PBE0 run on ordered Hf0.5Zr0.5O2 [Pc, monoclinic], La_Hf-Si_Hf, ordered alloy phase (remark: the host may rearrange around La_Hf–Si_Hf(+1)) finished: (0/+) level relative to the valence band maximum = 0.98 eV
r2SCAN with HSE06 band edges run on K4 O4 Sn1 [P-1, triclinic], Sn_K, 2i site at (0.22, 0.46, 0.12) (remark: further charges may be stable) finished: (+/3+) level relative to the valence band maximum = 1.37 eV, (+/3+) level's depth below the conduction band minimum = 2.63 eV
DFT-HSE06 run on 4H-SiC, O_C finished: net spin moment at charge +2 = 0 μB, net spin moment at charge +1 = 1 μB, net spin moment at charge 0 = 0 μB
r2SCAN with HSE06 band edges run on ordered Sr0.5Ca1.5Ge [Pmc21, orthorhombic], La_Ca, 2b position, fractional coordinates 0.5, 0.43, 0.04 finished: number of unpaired spins in charge state +1 = 0.00, number of unpaired spins in charge state 0 = 1